Computed values

Compound; Case; Functional; Remark; Result
clean W(110) surface; "reaction SiH(NMe2)3 → Si(NMe2)3* + H* (SiH(NMe2)3 = tris(dimethylamino)silane) at a full inhibitor layer of butanethiol (bound by BuSH → C4H9S* + ½ H2; 6.1 per nm²), less one molecule per cell,, 10 Pa gas pressure, 1.48 nm² cell"; transition-state theory on rev-vdW-DF2//r2SCAN+rVV10; "not checked against measurements; from a constrained structure, not a true saddle; the inhibitors move aside, over an unknown barrier; the reference layer relaxed to a lower form; with estimated vibrations"; "Arrhenius parameter E_a for the rate constant from the adsorbed state at 250 °C 4.17 eV; log10 of the surface reaction rate constant relative to the adsorbed state, k in s⁻¹, T = 250 °C -29.9; log10 of the reactive uptake coefficient at 250 °C -44.5"
clean Ru(0001) surface; reaction MoOCl4 → MoOCl3* + Cl*, supercell area of 1.01 nm²; RPBE//r2SCAN+rVV10; not checked against measurements; ΔE_r for forming the adsorbed products from the non-interacting reactants -2.75 eV
wurtzite CoO(0001) with 5.7 bridging OH per nm² (a model of cobalt's native oxide) versus amorphous SiO₂ with 4.1 OH per nm²; initial uptake of bis(cyclopentadienyl)dimethylhafnium with no inhibitor, at 10 Pa precursor; transition-state theory on rev-vdW-DF2//r2SCAN+rVV10 (no better than guessing on published processes); "this method missed its lab check on sticking probabilities; first steps on ideal surfaces, not a film's selectivity; one patch of a glass that a learned potential made; the slab has a lower form; this approach missed its lab check on selectivity; this method nearly closes the oxide's gap; uptake on oxidised Co is rough"; "log10 of the uptake rate on oxidised Co over that on SiO₂ at 150 °C -3.8; log10 of the uptake rate on oxidised Co over that on SiO₂ at 250 °C -4.7; log10 of the uptake rate on oxidised Co over that on SiO₂ at 350 °C -4.6"
OH-covered m-HfO₂(1̄11) (terminal hydroxyls: 2.3 nm⁻², bridging hydroxyls: 2.3 nm⁻²); "reaction Hf(NMe2)4 → Hf(NMe2)3* + NMe2* (Hf(NMe2)4 = tetrakis(dimethylamido)hafnium) at a full inhibitor layer of (dimethylamino)trimethylsilane (bound by SiMe3(NMe2) + H* → SiC3H9* + C2H7N; 3.1 per nm²), 10 Pa gas pressure, 1.31 nm² cell"; transition-state theory on r2SCAN+rVV10; "not checked against measurements; from a constrained structure, not a true saddle; the final products' energy is unknown; with estimated vibrations"; "lg(r_net / s⁻¹) per site, competing pathways excluded, T = 150 °C -55.6; lg(r_net / s⁻¹) per site, competing pathways excluded, T = 250 °C -46.7; lg(r_net / s⁻¹) per site, competing pathways excluded, T = 350 °C -40.6"
amorphous SiO₂ dried to 1.4 free OH per nm², with strained Si atoms exposed; "reaction [C6H5N]H* + Ru(EtCp)2 → [C6H5N]Ru(EtCp)* + EtCpH (Ru(EtCp)2 = bis(ethylcyclopentadienyl)ruthenium) at a full inhibitor layer of aniline (bound by aniline → C6H6N* + H*; 1.4 per nm²), less one molecule per cell,, 10 Pa gas pressure, 1.45 nm² cell"; transition-state theory on optB88-vdW//r2SCAN+rVV10; "not checked against measurements; crowded by its periodic images; one patch of a glass that a learned potential made; the slab has a lower form; with estimated vibrations"; log10 of the surface reaction rate constant relative to the adsorbed state, k in s⁻¹, T = 250 °C -17.0
bare TiN(100); "reaction NiCp2 → Ni(C5H5)* + C5H5* (NiCp2 = bis(cyclopentadienyl)nickel) at a full inhibitor layer of butanethiol (bound by BuSH → C4H9S* + ½ H2; 5.6 per nm²), less one molecule per cell,, 1.78 nm² cell"; rev-vdW-DF2//r2SCAN+rVV10; "not checked against measurements; from a constrained structure, not a true saddle; the inhibitors move aside, over an unknown barrier; the reference layer relaxed to a lower form"; "energy of the transition state with respect to the separated reactants 3.91 eV; barrier height measured from the adsorbed state 4.32 eV; transition-state destabilization by the inhibitor (positive if raised), inhibited minus uninhibited surface at their respective best sites 5.42 eV"
bare Cu(111); "reaction [C7H5O2]* + HfCl4 → Cl* + [C7H5O2]HfCl3* at a full inhibitor layer of benzoic acid (bound by PhCOOH → C7H5O2* + ½ H2; 5.4 per nm²), 1.48 nm² cell, gas at 10 Pa"; transition-state theory on r2SCAN+rVV10; "not checked against measurements; a chelated product may be lower; an inhibitor lifts off the surface, over an unknown barrier; from a constrained structure, not a true saddle; includes a rearrangement of the surface; the top may be a constrained point on the way into the layer; with estimated vibrations"; "lg(r_net / s⁻¹) per site, competing pathways excluded, T = 150 °C -16.2; lg(r_net / s⁻¹) per site, competing pathways excluded, T = 250 °C -12.8; lg(r_net / s⁻¹) per site, competing pathways excluded, T = 350 °C -10.5"
amorphous Al₂O₃ surface bearing 7.2 OH groups per nm²; "reaction O-[C5H10F3Si]* + MoO2Cl2 → O-MoOCl2(O[C5H10F3Si])* at a full inhibitor layer of (dimethylamino)dimethyl(3,3,3-trifluoropropyl)silane (bound by SiMe2(C2H4CF3)(NMe2) + H* → SiC5H10F3* + C2H7N; 1.8 per nm²), supercell area of 1.11 nm²"; r2SCAN+rVV10; "one patch of a glass that a learned potential made; the slab has a lower form"; "QTAIM charge of the reacting Si atom at the transition state 3.00 e; QTAIM charge of the reacting Mo atom at the transition state 2.65 e"
Si(100)-(2×1), with one H on each dimer atom; "H2 adsorbed on a full inhibitor layer of butylphosphonic acid (bound by BuPO3H2 + H* → PC4H10O3* + H2; 5.1 per nm²), 1.18 nm² cell, gas at 10 Pa"; transition-state theory on ωB97M-V//r2SCAN+rVV10; r2SCAN+rVV10 missed its lab check on layers' densities and losses; log10 of the equilibrium site occupancy (fraction of sites) by the intact molecule at 250 °C, neglecting reactions -7.0
NH₂/NH-terminated amorphous Si₃N₄ (4.3 NH₂/nm², 4.3 NH/nm²); "reaction N-H* + Ru(EtCp)2 → N-Ru(EtCp)* + EtCpH (Ru(EtCp)2 = bis(ethylcyclopentadienyl)ruthenium) at a full inhibitor layer of octylphosphonic acid (bound by OctPO3H2 + NH2* → PC8H18O3* + NH3; 4.3 per nm²), less one molecule per cell,, supercell area of 1.16 nm²"; ωB97M-V//r2SCAN+rVV10; "not checked against measurements; from a constrained structure, not a true saddle; its edge-sharing tetrahedra may be unusually reactive; one patch of a glass that a learned potential made; the reference layer relaxed to a lower form; the slab has a lower form"; "energy of the transition state with respect to the separated reactants 6.31 eV; barrier height measured from the adsorbed state 7.04 eV; transition-state destabilization by the inhibitor (positive if raised), inhibited minus uninhibited surface at their respective best sites 4.32 eV"
OH-terminated a-WO₃ (4.1 OH/nm²) as a model for tungsten native oxide; "reaction C4H10O3P* + H* → BuPO3H2 at a full inhibitor layer of butylphosphonic acid (bound by BuPO3H2 + OH* → PC4H10O3* + H2O; 1.4 per nm²), supercell area of 1.46 nm²"; optB88-vdW//r2SCAN+rVV10; "r2SCAN+rVV10 missed its lab check on layers' densities and losses; one patch of a glass that a learned potential made; the reference surface relaxed to a lower form"; "activation barrier 0.16 eV; E_rxn, adsorbed final state 0.14 eV; ΔE_rxn (separated products) 2.67 eV; gaseous product desorption energy 2.53 eV"
Mo(110) + (2×1)-O(3-fold hollow) at θ = 1/2; reaction MoF6 → MoF5* + F*, 10 Pa gas pressure, 1.12 nm² cell; transition-state theory on optB88-vdW//r2SCAN+rVV10; "r2SCAN+rVV10 missed its lab check on sticking probabilities; from a constrained structure, not a true saddle; includes a rearrangement of the surface; its electronic state is in doubt; the product can fall back, so it assumes a further step that takes 1 s; with estimated vibrations"; "lg(r_net / s⁻¹) per site, competing pathways excluded, T = 150 °C 3.9; lg(r_net / s⁻¹) per site, competing pathways excluded, T = 250 °C 3.3; lg(r_net / s⁻¹) per site, competing pathways excluded, T = 350 °C 2.9; lg(r_net / s⁻¹) per site, competing pathways excluded, T = 450 °C 1.9"
hydroxylated m-ZrO₂(1̄11) slab carrying 4.5 bridging OH per nm²; "tetrakis(dimethylamido)zirconium adsorbed on a full inhibitor layer of aniline (bound by aniline + OH* → C6H6N* + H2O; 2.3 per nm²), supercell area of 1.33 nm²"; rev-vdW-DF2//r2SCAN+rVV10; not checked against measurements; adsorption energy for molecular (undissociated) adsorption, negative if favourable -0.84 eV
clean NiSi(010) (Pnma setting, b the shortest axis); tricarbonyl(2,3-dimethylbutadiene)ruthenium adsorbed, 10 Pa gas pressure, 1.13 nm² cell; transition-state theory on rev-vdW-DF2//r2SCAN+rVV10; "not checked against measurements; a lower, reacted state exists; includes a rearrangement of the surface; the slab has a lower form"; log10 of the equilibrium site occupancy (fraction of sites) by the intact molecule at 250 °C, neglecting reactions -0.9
clean Pt(111) surface; "reaction [C4H9O3P]H* + MoO2Cl2 → [C4H9O3P]MoO2Cl* + HCl at a full inhibitor layer of butylphosphonic acid (bound by BuPO3H2 → PC4H10O3* + ½ H2; 4.8 per nm²), supercell area of 1.67 nm²"; r2SCAN+rVV10; "not checked against measurements; a chelated product may be lower"; "ΔE_r for forming the adsorbed products from the non-interacting reactants 0.07 eV; net reaction energy with reactants and products at infinite separation 0.38 eV"
wurtzite CoO(0001) with 5.7 bridging OH per nm² (a model of cobalt's native oxide); "reaction C4H9O3P* + H* + H2O → BuPO3H2 + OH* at a full inhibitor layer of butylphosphonic acid (bound by BuPO3H2 → PC4H10O3* + H*; 2.8 per nm²), 1.40 nm² cell"; optB88-vdW//r2SCAN+rVV10; "r2SCAN+rVV10 missed its lab check on layers' densities and losses; a higher saddle may lie on the way; an unconfirmed saddle; includes a rearrangement of the surface; this method nearly closes the oxide's gap"; barrier height measured from the adsorbed state 1.29 eV
bare cubic TaN(100), distorted; reaction Hf(NEtMe)4 → Hf(NEtMe)3* + NEtMe* (Hf(NEtMe)4 = tetrakis(ethylmethylamido)hafnium), supercell area of 1.54 nm²; RPBE//r2SCAN+rVV10; "r2SCAN+rVV10 missed its lab check on barriers; a structure isn't fully relaxed; an approximate top, which may be no true saddle; its electronic state is in doubt; the ideal slab's distortion is peculiar to this cell"; "barrier height measured from the adsorbed state 0.40 eV; energy of the transition state with respect to the separated reactants 0.82 eV"
amorphous MoO3 with 4.1 OH per nm² (a model of molybdenum's native oxide); "reaction O-H* + Ru(EtCp)2 → O-Ru(EtCp)* + EtCpH (Ru(EtCp)2 = bis(ethylcyclopentadienyl)ruthenium) at a full inhibitor layer of bis(dimethylamino)dimethylsilane (bound by SiMe2(NMe2)2 + H* → SiC4H12N* + C2H7N; 2.0 per nm²), 1.46 nm² cell"; rev-vdW-DF2//r2SCAN+rVV10; "not checked against measurements; a spectator ligand has slipped on or left its metal; one patch of a glass that a learned potential made"; ΔE_r for forming the adsorbed products from the non-interacting reactants 1.77 eV
Si-OH/Ge-H-terminated Si₀.₅Ge₀.₅(100), every dimer having OH on its Si and H on its Ge, on alternate sides of the row; "reaction Ge-H* + Ru(EtCp)2 → Ge-Ru(EtCp)* + EtCpH (Ru(EtCp)2 = bis(ethylcyclopentadienyl)ruthenium) at a full inhibitor layer of (dimethylamino)trimethylsilane (bound by SiMe3(NMe2) + H* → SiC3H9* + C2H7N; 3.3 per nm²), 10 Pa gas pressure, 1.22 nm² cell"; transition-state theory on rev-vdW-DF2//r2SCAN+rVV10; "not checked against measurements; a structure isn't fully relaxed; from a constrained structure, not a true saddle; one random arrangement of the alloy; the final products' energy is unknown; with estimated vibrations"; "lg(r_net / s⁻¹) per site, competing pathways excluded, T = 150 °C -74.2; lg(r_net / s⁻¹) per site, competing pathways excluded, T = 250 °C -60.2; lg(r_net / s⁻¹) per site, competing pathways excluded, T = 350 °C -50.6"
Ru(0001) surface covered by disordered RuO₂ with 3.8 OH/nm² (Ru native-oxide model); "MoCl5 adsorbed on a full inhibitor layer of butanethiol (bound by BuSH + OH* → C4H9S* + H2O; 3.8 per nm²), less one molecule per cell,, supercell area of 1.57 nm²"; r2SCAN+rVV10; "not checked against measurements; it binds more strongly between the inhibitors; its electronic state is in doubt; one patch of a glass that a learned potential made; the adsorbed precursor is ionized, so this holds only at about one per cell; the reference layer relaxed to a lower form"; adsorption energy for molecular (undissociated) adsorption, negative if favourable -1.11 eV